Computed values

We ran hybrid DFT (HSE06) on the (010) LaAu3Ge surface (No. 8) (9.7 Å film) and found that its work function is 4.0 eV. When a 2D form of HfTaSnSe6 (No. 8) (2 layers) is calculated with optB88-vdW, the work function is 5.5 eV.